Relaxed structures from a DFT study of B on Si's site next to a vacancy of N in Si3N4 (P63/m)

They can include metastable forms and reference structures, such as a clean host or a free molecule. Learned potentials proposed many of the starting structures, and made any amorphous part.

A periodic cell (BN95Si71, charge -1, net moment 1 μB), relaxed in HSE06:
167
Lattice="0 -13.173 0 11.4082 -6.5865 0 -3.8027 6.5865 11.6245" pbc="T T T"
N 8.633 -15.354 0.727
Si 5.273 -14.694 0.724
Si 10.026 -14.329 0.728
N 5.304 -12.909 0.721
N 1.374 -11.201 0.73
N 8.986 -11.201 0.724
Si -0.214 -10.512 0.735
Si 7.397 -10.497 0.718
N -0.01 -8.796 0.73
N 4.814 -8.756 0.725
N 7.601 -8.779 0.721
Si 1.577 -8.126 0.728
Si 9.194 -8.106 0.726
Si 6.221 -7.744 0.723
N 1.354 -6.413 0.725
N 9.009 -6.379 0.73
N 5.073 -4.652 0.723
B 3.605 -4.516 0.724
N 0.94 -2.121 0.725
Si 2.583 -1.306 0.726
N 2.882 -4.532 2.039
Si 1.388 -5.434 2.15
N 10.383 -17.588 2.193
Si 7.804 -15.835 2.173
N 6.243 -15.127 2.173
N 2.423 -13.385 2.165
N 9.995 -13.379 2.184
Si 5.197 -12.005 2.169
Si 2.217 -11.681 2.172
Si 9.826 -11.65 2.181
N 3.802 -10.973 2.184
N 6.593 -10.969 2.185
Si 4.008 -9.265 2.178
N 2.424 -8.556 2.179
N 10.005 -8.562 2.191
N 6.191 -6.791 2.174
Si 8.973 -5.427 2.183
Si 5.995 -5.062 2.164
N 0.011 -4.388 2.183
N 7.587 -4.387 2.157
Si 0.197 -2.657 2.156
Si 3.609 -3.936 3.526
N 3.802 -2.214 3.543
N 8.631 -15.359 3.634
Si 5.396 -14.693 3.601
Si 10.026 -14.331 3.637
N 5.218 -12.962 3.628
N 1.372 -11.211 3.631
N 8.984 -11.201 3.637
Si -0.209 -10.503 3.647
Si 7.399 -10.49 3.636
N 0 -8.784 3.642
N 4.812 -8.755 3.634
N 7.598 -8.773 3.646
Si 1.59 -8.103 3.63
Si 9.188 -8.099 3.639
Si 6.217 -7.738 3.63
N 1.406 -6.378 3.616
N 9.007 -6.371 3.642
N 5.19 -4.622 3.622
N 1.015 -2.182 3.621
Si 2.423 -1.161 3.591
N 2.792 -4.408 5.016
Si 5.183 -12.018 5.079
Si 2.207 -11.665 5.08
N 3.799 -10.979 5.089
N 6.588 -10.993 5.089
Si 4.007 -9.263 5.086
N 2.423 -8.555 5.087
N -1.409 -6.796 5.094
N 6.193 -6.791 5.086
Si 1.386 -5.426 5.064
Si 8.988 -5.424 5.098
Si -1.589 -5.07 5.091
Si 6.016 -5.065 5.076
N 0 -4.391 5.086
N 7.605 -4.388 5.085
Si 0.211 -2.673 5.074
Si 7.811 -2.67 5.083
N -1.376 -1.963 5.09
N 6.224 -1.968 5.073
N 2.397 -0.218 5.068
N -1.015 2.178 5.113
N 8.618 -15.348 6.541
N 5.212 -12.964 6.537
N 1.372 -11.212 6.542
N 8.981 -11.211 6.547
Si 7.398 -10.5 6.543
N 4.816 -8.76 6.539
N 7.606 -8.78 6.542
Si 1.59 -8.102 6.544
Si 9.198 -8.1 6.544
Si 6.221 -7.743 6.538
N 1.417 -6.375 6.523
N 5.174 -4.618 6.525
Si 3.588 -3.912 6.49
N 1.016 -2.178 6.533
N 3.801 -2.196 6.505
Si 5.393 -1.518 6.525
Si 2.419 -1.157 6.523
Si -0.211 -10.5 6.58
N -0.001 -8.783 6.566
Si -1.384 -7.744 6.553
N 9.02 -6.373 6.553
Si 5.183 -12.014 7.99
N 3.802 -10.975 7.993
N 6.589 -10.998 7.995
Si 4.007 -9.258 7.997
N 2.42 -8.555 7.997
N -1.403 -6.805 8.009
N 6.193 -6.792 7.99
Si 1.384 -5.431 7.983
Si -1.591 -5.08 8.006
Si 6.012 -5.065 7.982
N -0.001 -4.393 7.988
N 2.786 -4.404 7.959
N 7.603 -4.389 7.986
Si 0.208 -2.678 7.988
Si 7.814 -2.671 8
N -1.376 -1.967 7.995
N 6.226 -1.965 7.984
N 2.391 -0.207 7.981
Si -2.418 1.163 8.013
Si 2.213 1.518 7.992
N -1.01 2.179 8.055
N 4.827 -8.772 9.444
N 7.606 -8.783 9.447
Si 6.223 -7.744 9.446
N 1.419 -6.374 9.436
N 5.179 -4.613 9.435
Si 3.594 -3.902 9.419
N 1.011 -2.17 9.441
N 3.795 -2.186 9.417
Si 5.383 -1.514 9.435
Si 2.414 -1.151 9.438
N 5.202 0.213 9.445
N 1.387 1.962 9.447
Si 7.398 -10.503 9.453
N 0 -8.801 9.531
Si 1.593 -8.105 9.47
Si -1.379 -7.749 9.486
N -2.428 -4.625 9.454
Si -2.212 -1.516 9.451
N -2.397 0.21 9.459
Si -0.193 2.65 9.546
N -2.789 4.405 9.454
Si 5.169 -12.014 10.903
N 3.784 -10.974 10.921
N 6.58 -11.003 10.902
Si 4 -9.248 10.905
N 2.439 -8.54 10.898
N -1.379 -6.799 10.913
N 6.191 -6.792 10.896
Si 1.395 -5.418 10.897
Si -1.584 -5.095 10.912
Si 6.022 -5.062 10.892
N 0 -4.387 10.893
N 2.791 -4.381 10.874
N 7.616 -4.387 10.89
Si 0.206 -2.678 10.897
Si 7.802 -2.657 10.919
N -1.377 -1.969 10.9
N 6.201 -1.976 10.884
N 2.388 -0.205 10.896
Si -2.415 1.153 10.925
Si 2.192 1.524 10.907
N -0.921 2.055 11.034

A periodic cell (BN95Si71, charge -1, net moment 1 μB), relaxed in HSE06:
167
Lattice="0 -13.173 0 11.4082 -6.5865 0 -3.8027 6.5865 11.6245" pbc="T T T"
N 8.624 -15.346 0.73
Si 5.178 -14.755 0.729
Si 10.015 -14.315 0.735
N 5.297 -12.924 0.725
N 8.983 -11.195 0.731
N 1.374 -11.136 0.726
Si -0.222 -10.473 0.728
Si 7.396 -10.493 0.726
N -0.009 -8.763 0.731
N 4.818 -8.765 0.724
N 7.609 -8.777 0.721
Si 1.59 -8.102 0.728
Si 9.195 -8.099 0.723
Si 6.224 -7.741 0.718
N 1.399 -6.383 0.727
N 9.021 -6.375 0.725
N 5.181 -4.725 0.721
Si 3.651 -3.806 0.723
N 1.04 -2.064 0.723
B 1.892 -0.861 0.724
N 2.238 -13.4 2.04
N 10.39 -17.578 2.18
Si 7.787 -15.836 2.173
N 6.208 -15.163 2.165
N 9.997 -13.367 2.194
Si 5.204 -12.012 2.156
Si 2.204 -11.655 2.15
Si 9.826 -11.641 2.183
N 3.798 -10.986 2.183
N 6.594 -10.967 2.192
Si 4.01 -9.268 2.182
N 2.428 -8.549 2.184
N 10.036 -8.549 2.174
N 6.217 -6.81 2.186
Si 1.397 -5.424 2.173
Si 8.985 -5.422 2.178
Si 6.017 -5.082 2.169
N 0.011 -4.374 2.157
N 2.791 -4.426 2.173
N 7.608 -4.39 2.184
Si 0.223 -2.658 2.164
N 3.785 -2.183 3.544
Si 2.391 -1.154 3.527
N 8.617 -15.339 3.631
Si 5.386 -14.688 3.591
Si 10.021 -14.324 3.647
N 5.206 -12.958 3.621
N 1.377 -11.199 3.617
N 8.991 -11.199 3.643
Si -0.209 -10.495 3.631
Si 7.405 -10.491 3.64
N -0.003 -8.778 3.642
N 4.819 -8.763 3.638
N 7.616 -8.778 3.646
Si 1.588 -8.1 3.637
Si 9.203 -8.099 3.631
Si 6.228 -7.747 3.636
N 1.395 -6.378 3.634
N 9.023 -6.374 3.634
N 5.177 -4.622 3.629
Si 3.59 -3.91 3.601
N 1.006 -2.181 3.623
N 2.39 -0.211 5.017
Si 5.183 -12.016 5.074
Si 2.211 -11.657 5.064
N 3.801 -10.975 5.086
N 6.592 -10.997 5.09
Si 4.008 -9.259 5.092
N 2.423 -8.551 5.094
N -1.41 -6.794 5.113
N 6.198 -6.792 5.089
Si 1.386 -5.427 5.083
Si 8.987 -5.422 5.086
Si -1.588 -5.069 5.098
Si 6.012 -5.064 5.079
N 0.001 -4.389 5.085
N 2.788 -4.403 5.073
N 7.605 -4.384 5.09
Si 0.209 -2.674 5.077
Si 7.806 -2.663 5.08
N -1.374 -1.965 5.086
N 6.217 -1.964 5.069
N -1.016 2.182 5.087
N 8.616 -15.339 6.542
N 5.209 -12.961 6.533
N 1.375 -11.21 6.524
Si -0.208 -10.496 6.544
Si 7.398 -10.499 6.545
N 4.812 -8.756 6.548
N 7.605 -8.781 6.543
Si 9.196 -8.1 6.538
Si 6.22 -7.741 6.543
N 1.411 -6.373 6.542
N 9.017 -6.374 6.54
N 5.179 -4.615 6.537
Si 3.593 -3.909 6.526
N 1.017 -2.169 6.525
N 3.802 -2.192 6.506
Si 5.392 -1.514 6.523
Si 2.422 -1.149 6.491
N 8.983 -11.208 6.554
N -0.002 -8.778 6.566
Si 1.589 -8.099 6.553
Si -1.384 -7.738 6.58
Si 5.181 -12.011 7.988
N 3.8 -10.972 7.989
N 6.588 -10.996 7.996
Si 4 -9.253 8.006
N 2.411 -8.552 8.01
N 6.193 -6.791 7.996
Si 1.384 -5.428 8
Si -1.588 -5.071 8.013
Si 6.016 -5.065 7.991
N 0.001 -4.387 7.986
N 2.79 -4.407 7.985
N 7.606 -4.389 7.993
Si 0.211 -2.671 7.983
Si 7.812 -2.672 7.992
N -1.375 -1.964 7.99
N 6.229 -1.964 7.981
N 2.397 -0.208 7.959
Si -2.417 1.162 7.997
Si 2.208 1.519 7.984
N -1.015 2.185 7.998
N -1.412 -6.798 8.055
N 7.602 -8.779 9.448
N 5.188 -4.608 9.445
Si 3.602 -3.903 9.436
N 1.019 -2.175 9.435
N 3.813 -2.19 9.417
Si -2.214 -1.514 9.446
Si 5.4 -1.512 9.438
Si 2.428 -1.159 9.42
N -2.407 0.208 9.444
N 5.219 0.212 9.441
N 1.374 1.961 9.437
N -2.799 4.407 9.447
Si 7.397 -10.497 9.451
N -0.018 -8.77 9.532
N 4.812 -8.754 9.456
Si 1.582 -8.101 9.487
Si -1.413 -7.741 9.546
Si 6.217 -7.739 9.454
N 1.405 -6.371 9.454
N -2.424 -4.612 9.459
Si -0.212 2.676 9.47
Si 5.181 -12.009 10.897
N 3.804 -10.976 10.893
N 6.587 -10.993 10.901
Si 3.982 -9.25 10.913
N 2.402 -8.577 10.915
N 6.194 -6.78 10.902
Si 1.402 -5.425 10.919
Si -1.598 -5.068 10.926
Si 6.023 -5.053 10.904
N -0.004 -4.399 10.89
N 2.792 -4.379 10.884
N 7.617 -4.373 10.921
Si 0.208 -2.681 10.892
Si 7.828 -2.657 10.907
N -1.374 -1.963 10.896
N 6.233 -1.962 10.896
N 2.415 -0.223 10.874
Si -2.406 1.162 10.905
Si 2.214 1.503 10.897
N -1.012 2.16 10.898
N -1.564 -6.813 11.034
